formula & case & functional & fraction of the mode's kinetic energy on an N atom 1.40 Å from the defect N (larger fraction of 2 such atoms) & modal KE fraction (N neighbour, 1.47 Å from defect B) & fractional contribution to the mode kinetic energy from the lesser contributor of 2 nitrogen atoms 1.40 Å from the defect's nitrogen & modal KE fraction (N neighbour, 1.46 Å from defect B) \\
\hline
wurtzite gallium(III) nitride & substitutional B on the Ga site adjacent to interstitial N (B$_{Ga}$–N$_{i}$), charge +2, Cs symmetry, local vibrational mode: the 6th highest of 11, mostly of atoms other than the defect's N and B, in a phonon gap & DFT-r2SCAN & 0.22 & 0.21 & 0.16 & 0.03 \\